Computed values

formula & symmetry & method & result \\
\hline
Ca$_{5}$Au$_{6}$Si$_{4}$ & Cm & r²SCAN & formation energy -0.8 eV/atom \\
Co$_{3}$O$_{3}$(PO$_{4}$) & R3m & r2SCAN+U shifted to the HSE06 gap & onset of direct absorption at 1 per μm 2.97 eV; computed onset above band gap 0.05 eV; onset of direct absorption at 10 per μm 3.29 eV; direct absorption at 589 nm 0.00 per μm; efficiency of an ideal solar cell 0.5 μm thick by direct absorption 5.0 % \\